Computed values

At the r²SCAN + T-matrix and Boltzmann transport level, the Ti_Zn defect in wurtzite ZnO (charge state +2, free-carrier scattering neglected, directionally averaged) (remark: this method missed its lab check on dopants that give free carriers; the defect's scattering is probably a little low) shows a 300 K lattice thermal conductivity at a defect density of 1E17 cm-3 of 48.1 W/m·K, a phonon thermal conductivity at 300 K and a defect density of 1 × 10¹⁸ cm⁻³ of 47.9 W/m·K, a lattice thermal conductivity at 300 K for a defect concentration of 1 × 10¹⁹ cm⁻³ of 46.4 W/m·K, a κ_L at 300 K with 1 × 10²⁰ defects/cm³ of 36.8 W/m·K and a 300 K lattice thermal conductivity at a defect density of 1E21 cm-3 of 17.6 W/m·K.
According to PBEsol (partly with r²SCAN force constants) + T-matrix and Boltzmann transport, the Li_C defect in diamond (C) (Q = +1 e, N_unpaired = 2, off-site relaxation of Li, free-carrier scattering omitted) (remark: the same calculation in r2SCAN missed its lab check on dopants that give free carriers; leaves out scattering by the defect's spin or reorientation; from a small supercell, whose images affect the defect strongly; rough, as a distortion around the defect is nearly unstable) has a 300 K lattice thermal conductivity at a defect density of 1E17 cm-3 of 2300 W/m·K, a phonon thermal conductivity at 300 K and a defect density of 1 × 10¹⁸ cm⁻³ of 2170 W/m·K, a lattice thermal conductivity at 300 K for a defect concentration of 1 × 10¹⁹ cm⁻³ of 1520 W/m·K, a κ_L at 300 K with 1 × 10²⁰ defects/cm³ of 615 W/m·K and a 300 K lattice thermal conductivity at a defect density of 1E21 cm-3 of 208 W/m·K.